formula & system & functional & remark & s contribution to the local spin moment in the PAW sphere [electrons] & spin-up minus spin-down p occupancy of the atom's PAW sphere [electrons] & d-orbital spin population in the atom's PAW sphere [electrons] \\
\hline
amorphous InGaZnO4 generated with a cooling rate of 270 K/ps & In atom (neighbours O at 2.09, 2.16, 2.21, 2.24 and 2.25 Å; H at 1.97 Å; nearest metal In at 3.19 Å; 1.97 Å from the defect) at an O vacancy holding one H (charge 0; as H on metal; the missing O was bonded to 2 In and 1 Ga; nearest metals In at 2.0 Å, Zn at 2.2 Å, Zn at 2.6 Å, Zn at 2.7 Å and Ga at 2.9 Å) & HSE06 on r2SCAN geometries & a learned potential made the glass; it may ionize in a larger cell & 0.001 & 0.003 & 0.002 \\